FeZrSbO$_6$ (#149); r2SCAN+U; net magnetization: 0.00 μ_B/atom
Pb$_4$Se$_3$S (#123); r2SCAN+rVV10; volume per atom: 28.3 Å³ per atom
CsCl-type LiMg; r2SCAN+rVV10; current spin polarization (I$_{maj}$ − I$_{min}$)/(I$_{maj}$ + I$_{min}$): 0.00 %; root-mean-square band velocity at E$_F$: 10.26 10⁵ m/s; minimum directional plasma frequency: 7.28 eV; ρλ product: 9.8 10⁻¹⁶ Ω m²; ρ$_{0λ}$ along the optimal transport axis: 9.8 10⁻¹⁶ Ω m²; ρλ along the worst axis: 9.8 10⁻¹⁶ Ω m²
Heusler Rh$_2$MnSn; r2SCAN, for the best-conducting or the mean polarisation (remark: above a zero of ε1 at 1.25 eV that is too damped to count); E$_{pl}$ of the lowest plasmon mode (best-conducting or average polarization): 6.14 eV
stannite CuZn$_2$GaSe$_4$ (#121), temperature: 300; HSE06 hybrid DFT; component of the lattice thermal conductivity tensor along c at 300 K (DFT-HSE06, BTE): 9.23 W/(m K)
Ba5Ta4O15 (P-3m1); HSE06 hybrid DFT; low-frequency dielectric constant: 43.0; vs observed: static permittivity = 28 (ceramic, at 5.55 GHz)
TlLaF$_4$ (#62), temperature: 900, bands: hse06, carriers: electrons, doping: 19; AMSET without the carriers' screening of phonons (r2SCAN's bands fitted to HSE06's, with spin-orbit coupling); Seebeck coefficient calculated with AMSET at 900 K and an electron concentration of 10¹⁹ cm⁻³: -453 μV/K; AMSET power factor at 900 K and optimal electron doping: 2.5 μW/(cm K²); maximum n-type power factor along the best axis at 900 K (AMSET): 6.4 μW/(cm K²); best-to-worst-axis S²σ ratio at 900 K from AMSET, at the electron concentration that maximizes the best-axis S²σ: 527.0; zT_max (n-type, 900 K, assumed κ$_{lat}$): 0.20
HfSiAs (#129); r2SCAN meta-GGA; ΔH$_f$: -0.75 eV per atom
Heusler ScCu$_2$Al; r2SCAN meta-GGA; G: 57 GPa; elastic modulus (E): 148 GPa
BeZnSi$_2$As$_4$ (#82); derived from AMSET without the carriers' screening of phonons (r2SCAN's bands fitted to HSE06's, with spin-orbit coupling), and from the phonons' Boltzmann equation (r2SCAN); peak n-type ZT at 600 K with the lattice thermal conductivity scaled from 300 K: 0.18
CsDyCdTe3 (Cmcm), (130) surface; r2SCAN meta-GGA; surface energy γ: 0.28 J/m2
PtSO$_4$ (#15), temperature: 300, mass of: Pt, mass: 106.4; Boltzmann equation in the hybrid HSE06, with Pt's mass set to 106.4; average lattice thermal conductivity at 300 K from the Boltzmann transport equation (HSE06, mass of one element changed): 11.77 W/(m K); largest eigenvalue of the κ$_l$ tensor at 300 K (Peierls–Boltzmann equation, HSE06, mass of one species rescaled): 14.97 W/(m K); smallest eigenvalue of κ$_{lat}$ (HSE06, phonon BTE, T = 300 K, one element's mass altered): 9.67 W/(m K); ratio of maximum to minimum directional lattice thermal conductivity at 300 K from the Boltzmann transport equation with HSE06 and a modified atomic mass for one element: 1.55; average isotopically pure lattice thermal conductivity at 300 K (BTE, HSE06, atomic mass of one element changed): 11.79 W/(m K); average fractional linewidth Γ/ω at T = 300 K from the HSE06 phonon BTE with a fictitious mass for one atomic species: 1.53 %